Simulation summary

formula	theory	remark	Hirshfeld charge on Ni in the product [e]
homogeneous gas reaction in which Ni(PF3)3 oxidatively adds CH4 to afford NiH(CH3)(PF3)3	ωB97X-D3(BJ)	a species has a lower, rearranged form	-0.15